r2SCAN+rVV10 gives a surface Si atom (bonded to 3 O, and to Cl of the adsorbate; 1.5 Å below the adsorbate-free surface's top heavy atom) beside reacted ZrCl4 (split into Cl3Zr (on O) and Cl (on Si)) on SiO2 (amorphous, dried, strained and exposed Si, free OH: 1.4/nm²) (surface coverage 0.69 nm⁻²) (remark: one small patch, and a learned potential made the glass; the surface is metastable, as it has a lower form; other products may be lower) a shortest bond length Si-O of 1.61 Å, a longest bond length Si-O of 1.63 Å and a bond length Si-Cl (to the adsorbate) of 2.03 Å.